Simulation summary

crystal	space group	system	theory	remark	result
Zr8Al3In	Imm2	-	DFT (PBEsol)	-	density of electronic states g(E) within roughly 0.4 eV on either side of the Fermi level 0.946 states/eV per atom; polycrystalline shear modulus in the Voigt-Reuss-Hill approximation 54.42 GPa; Hill Young's modulus E_H 140.1 GPa; highest Γ-point phonon frequency of the simulation cell 299.5 cm⁻¹; formation energy referenced to the P63/mmc phases of Zr2In and Zr2Al 3.157 meV/atom; ν_H 0.287
Mg6Cd2Zn4Te3S9	Pm	-	TM	doubtful: it includes the strain energy of another functional's geometry	formation energy referenced to the R3m phases of Mg3CdZn2S6 and Mg3CdZn2Te6 68.05 meV/atom
Co8NiAg	P3m1	Co-site Pt (PtCo) (site 5 of 8), 4.17% Pt	r2SCAN meta-GGA	-	density of electronic states g(E) within roughly 0.4 eV on either side of the Fermi level 0.699 states/eV per atom; spin polarisation in the vicinity of the Fermi level -62.86 %; total spin moment per cell 44.34 μ_B; maximum local spin moment 1.985 μ_B
MgPd4As2	P1	-	r2SCAN meta-GGA	-	density of electronic states g(E) within roughly 0.4 eV on either side of the Fermi level 0.378 states/eV per atom
hexagonal InGaO3	P6_3/mmc	Ga-site Be (BeGa), 1 in 6	DFT (PBEsol)	-	unit-cell parameter a 3.288 Å; cell parameter along the c axis 12.16 Å; mean dopant–neighbour distance over the 5 closest atoms 1.859 Å; relative change in volume per atom -1.654 %
InGaAlSb3	P2	In-site Ti (TiIn), 1 in 4	MS1	-	total spin moment per cell 1 μ_B; maximum local spin moment 0.937 μ_B
Ca2PtPd	Fm-3m	-	HSEsol	-	density of electronic states g(E) within roughly 0.2 eV on either side of the Fermi level 0.226 states/eV per atom; mean Fermi speed 6.707 10⁵ m/s
YSc2GaN4	Pm	neutral Y-on-Ga antisite, 32-atom cell	HSE06 hybrid DFT	-	mean radial displacement of the defect's first coordination shell (positive outward) 0.194 Å; maximum host-atom displacement 0.273 Å
Ba3CaFe2O9	P-3m1	Fe-site Al (AlFe), 1 in 4	SCAN+rVV10	doubtful: it includes the strain energy of another functional's geometry	substitutional energy -1.9 eV
glaserite-type Rb3NaRu2O8	-	-	SCAN+rVV10	-	maximum local spin moment 1.074 μ_B
Ga5BAs6	Pm	-	PBEsol0	-	calculated energy band gap 1.7 eV
fluorite-type PtSn2	-	Pt-site Al (AlPt), 1 in 8	DFT (PBEsol)	doubtful	substitutional energy 2.0 eV
Cr2Mn	P-3m1	-	r²SCAN+rVV10	doubtful: a missing or small moment may come from starting with too little spin, or none	E_f 0.3 eV per atom
Ti4Rh5Al	P4/mmm	(110) surface, 4.1 Å film	BEEF-vdW	-	density of electronic states g(E) within roughly 0.2 eV on either side of the Fermi level 0.894 states/eV per atom
Al	I4/mmm	substitutional Pb atom (PbAl), 1 in 36	SCAN	doubtful: it includes the strain energy of another functional's geometry	substitutional energy 1.3 eV
Co2PdNi3	C2/m	-	r2SCAN meta-GGA	-	E_f 0.0 eV per atom